Simulation summary

Au adatom on Al(111); transition-state theory on r²SCAN+rVV10 (remark: this method missed its lab check on barriers; only a scale, as the barrier is under 3 kT); per-path rate constant for hopping in the lowest-barrier direction at 250 °C 7.2e+10 s⁻¹; per-path rate constant for hopping in the lowest-barrier direction at 400 °C 1.4e+11 s⁻¹